At the GGA-PBEsol level, lithium substituting for copper (site 2 of 2) in famatinite-type Cu<sub>3</sub>AsSe<sub>4</sub> (1/12 substitution) shows a substitution energy E<sub>sub</sub> of -1.4 eV.
At the HSE06 level, Si substituting for O (next to 1 Sn) in Ruddlesden-Popper Ba2SnO4 (I4/mmm) (1 in 20) shows a substitution energy E<sub>sub</sub> of 7.9 eV.
At the GGA-PBEsol level, Ga substituting for In (site 1 of 2) in In2Al4N5As (P3m1) (1 in 6) shows a substitution energy E<sub>sub</sub> of -1.4 eV.
According to r2SCAN+SOC, antimony substituting for lead (site 4 of 4) in monoclinic MgPb<sub>4</sub>S<sub>2</sub>Se<sub>3</sub> (Cm) (1/12 substitution) (remark: doubtful: it includes the strain energy of another functional's geometry) has a substitution energy E<sub>sub</sub> of 1.3 eV.
At the HSE06 level, molybdenum substituting for tantalum in tetragonal Ti<sub>3</sub>TaRu<sub>2</sub> (P4/mmm) (1/4 substitution) shows a substitution energy E<sub>sub</sub> of 0.2 eV.
According to SCAN+rVV10, tantalum substituting for niobium in monoclinic Sr<sub>2</sub>NbN<sub>3</sub> (C2/c) (1/4 substitution) (remark: doubtful: it includes the strain energy of another functional's geometry) has a substitution energy E<sub>sub</sub> of -0.3 eV.
According to GGA-PBEsol, lead substituting for indium in monoclinic Sc<sub>3</sub>In<sub>2</sub>AlN<sub>6</sub> (P2/m) (1/4 substitution) has a substitution energy E<sub>sub</sub> of 2.2 eV.
At the HSE06 level, Ca substituting for Mg (site 2 of 2) in Mg3Sc9O2 (P-3m1) (1 in 6) (remark: doubtful: it includes the strain energy of another functional's geometry) shows a substitution energy E<sub>sub</sub> of 1.9 eV.
At the GGA-PBEsol level, As substituting for S (site 1 of 2) in BaCu2SnS4 (P3121) (1 in 12) shows a substitution energy E<sub>sub</sub> of 1.7 eV.
At the r²SCAN level, carbon substituting for boron (site 4 of 4) in orthorhombic B<sub>3</sub>Si (Imma) (1/24 substitution) shows a substitution energy E<sub>sub</sub> of 1.9 eV.
At the rVV10 level, Re substituting for Nb in 1T-NbSe2 (P-3m1) (1 in 9) shows a substitution energy E<sub>sub</sub> of 1.5 eV.
At the GGA-PBEsol level, F substituting for O (1-fold site) in RbInMo2O8 (P-3m1) (1 in 24) shows a substitution energy E<sub>sub</sub> of 0.5 eV.
According to PET-MAD-S 1.6 (machine-learned potential), Ru substituting for Pd in PdSe2 (Pbca) (1 in 8) has a substitution energy E<sub>sub</sub> of -0.3 eV.
According to r2SCAN+D3(BJ)+SOC, Sc substituting for Hf in Hf2Si (I4/mcm) (1 in 16) (remark: doubtful: it includes the strain energy of another functional's geometry) has a substitution energy E<sub>sub</sub> of 0.4 eV.
At the MACE-MPA-0 (machine-learned potential) level, Al substituting for Pt (next to 11 Cu and 1 Pt) in Pt3Cu8 (C2/m) (1 in 9) shows a substitution energy E<sub>sub</sub> of -0.6 eV.
At the HSE06 level, antimony substituting for arsenic (next to 1 As and 3 Re) in cubic Re<sub>3</sub>As<sub>7</sub> (Im-3m) (1/28 substitution) (remark: doubtful: it includes the strain energy of another functional's geometry) shows a substitution energy E<sub>sub</sub> of 0.6 eV.
According to PET-OMat-S (machine-learned potential), hafnium substituting for yttrium (next to 5 P and 1 Se) in tetragonal Y<sub>4</sub>P<sub>3</sub>Se (I4/mmm) (1/16 substitution) has a substitution energy E<sub>sub</sub> of 1.3 eV.
At the GGA-PBEsol level, thallium substituting for indium (site 1 of 2) in tetragonal ordered Hf<sub>0.5</sub>Ti<sub>0.5</sub>NiCuIn (P-4m2) (1/8 substitution) shows a substitution energy E<sub>sub</sub> of 0.8 eV.
According to r²SCAN, indium substituting for germanium (3-fold site) in monoclinic Ca<sub>3</sub>Pt<sub>2</sub>Rh<sub>2</sub>Ge<sub>4</sub> (C2/m) (1/12 substitution) has a substitution energy E<sub>sub</sub> of 0.7 eV.
At the r2SCAN+SOC level, zinc substituting for silicon in trigonal TiSi<sub>2</sub> (P3<sub>2</sub>12) (1/18 substitution) (remark: doubtful: it includes the strain energy of another functional's geometry) shows a substitution energy E<sub>sub</sub> of 1.3 eV.
According to HSE06, niobium substituting for titanium in hexagonal Zr<sub>3</sub>TiWSi<sub>3</sub> (P-6c2) (1/4 substitution) has a substitution energy E<sub>sub</sub> of 0.1 eV.
According to r2SCAN+D3(BJ)-ATM, silver substituting for tin in columbite-type SnO<sub>2</sub> (1/8 substitution) (remark: doubtful: it includes the strain energy of another functional's geometry) has a substitution energy E<sub>sub</sub> of 7.3 eV.
At the PET-OMat-S (machine-learned potential) level, gold substituting for rhodium in tetragonal Mg<sub>3</sub>TiRh<sub>4</sub> (P4/mmm) (1/16 substitution) shows a substitution energy E<sub>sub</sub> of -0.1 eV.
According to PET-MAD-S 1.6 (machine-learned potential), Sb substituting for W in WP2 (C2/m) (1 in 12) has a substitution energy E<sub>sub</sub> of 3.9 eV.
According to AM05, germanium substituting for indium (site 4 of 4) in trigonal In<sub>4</sub>Au<sub>3</sub>SnBi (P3m1) (1/16 substitution) (remark: doubtful: it includes the strain energy of another functional's geometry) has a substitution energy E<sub>sub</sub> of 0.4 eV.
At the PET-OMat-S (machine-learned potential) level, antimony substituting for tellurium in tetragonal Ag<sub>2</sub>CdSnTe<sub>4</sub> (I-42m) (1/16 substitution) shows a substitution energy E<sub>sub</sub> of 0.9 eV.
According to r²SCAN, Zn substituting for In in AgCuInGaSe4 (I-4) (1 in 4) has a substitution energy E<sub>sub</sub> of 0.4 eV.
At the PET-OMat-S (machine-learned potential) level, lead substituting for gallium (site 1 of 3) in orthorhombic Y<sub>2</sub>RhNi<sub>3</sub>Ga<sub>4</sub> (C222) (1/12 substitution) shows a substitution energy E<sub>sub</sub> of 1.3 eV.
According to TM, manganese substituting for aluminum in gamma-TiAl (P4/mmm) (1/16 substitution) (remark: doubtful: it includes the strain energy of another functional's geometry) has a substitution energy E<sub>sub</sub> of 0.7 eV.
At the WC level, Au substituting for In in AgInSe2 (R-3m) (1 in 7) (remark: doubtful: it includes the strain energy of another functional's geometry) shows a substitution energy E<sub>sub</sub> of 1.7 eV.
According to PET-OMat-S (machine-learned potential), cobalt substituting for nickel in cubic Y<sub>2</sub>NiZn (Fm-3m) (1/8 substitution) has a substitution energy E<sub>sub</sub> of 0.4 eV.
At the GGA-PBEsol level, Ag substituting for Al in rhombohedral BiAlO3 (R3c) (1 in 8) shows a substitution energy E<sub>sub</sub> of 9.3 eV.